Computed values

Formula & Space group & System & Method & Remark & Result \\
\hline
AgScP2S6 & P-31c & Cl on S's site, in the growth that favours it most & r2SCAN+rVV10 with HSE06 band edges & - & energy of formation for net charge +1 with the electron chemical potential at the VBM 0.03 eV; energy of formation for net charge 0 with the electron chemical potential at the VBM 1.51 eV; energy of formation for net charge -1 with the electron chemical potential at the VBM 3.14 eV \\
YPd$_{0.476}$Ni$_{0.524}$Al & P$\bar{6}$2m & random mixed crystal & r²SCAN & - & average first-neighbour Y–Pd interatomic distance 2.94 Å; average first-neighbour Y–Ni interatomic distance 2.88 Å; average first-neighbour Pd–Al interatomic distance 2.71 Å; average first-neighbour Ni–Al interatomic distance 2.64 Å \\
Ga2SiS & I-42d & B on Si's site, in the growth that favours it most & r2SCAN with HSE06 band edges & - & midgap formation energy 0.64 eV \\
θ-aluminium oxide & C2/m & - & r²SCAN & - & NN Al–O separation 1.75 Å \\
AlNb$_4$Te$_4$Se$_4$ & F$\bar{4}$3m & (311)-oriented surface, top layer TeSe (out of TeSe$_2$), then Al, from the bulk band edges & r2SCAN+rVV10 & - & conduction band minimum below the vacuum level 4.78 eV \\
Mo$_2$N (dimolybdenum nitride) & P6$_3$/mmc & molybdenum–nitrogen anti-site defect pair, charge: 0 & r²SCAN & ends as another defect, in which an exchanged atom lies far from the site that it was given & swap energy ΔE$_{swap}$ for two nearby atoms 8.10 eV \\
tetragonal silicon(IV) sulfide & - & self-trapped hole (STH) & r²SCAN & - & polaron self-trapping energy 0.04 eV; energy level above the valence band maximum 0.57 eV; lattice deformation energy 0.53 eV \\
Mo$_{0.641}$Sn$_{0.359}$S$_2$ & R3m & random mixed crystal & r2SCAN+rVV10 & - & average first-neighbour Mo–S interatomic distance 2.43 Å; average first-neighbour Sn–S interatomic distance 2.60 Å \\
MgCuSn & F-43m & (100) surface, ending in Cu over MgSn and, on the other side, ending in MgSn over Cu & r²SCAN & - & mean surface excess energy per unit area 1.15 J m-2; half the trace of the mean surface stress tensor (tensile positive) 0.2 N/m \\
Mg$_5$CrRh$_6$ & Immm & (101)-oriented surface, top layer 2 Rh, then 2 Mg, 2 Rh and MgCr & r²SCAN & - & work function Φ 4.17 eV \\
Y$_2$Si$_2$O$_7$ (YDS) & P2$_1$/m & magnesium dopant on an yttrium site (MgY) & HSE06 & further charges may be stable & acceptor ionization energy (0/1-) 1.04 eV; (0/1-) acceptor level below the conduction band 6.03 eV \\
In$_2$AlSb$_3$ & I$\bar{4}$m2 & silicon dopant on an aluminum site (SiAl) & r2SCAN+rVV10 with HSE06 band edges & - & no. of unpaired e⁻ (charge +1) 0.00; no. of unpaired e⁻ (charge 0) 1 \\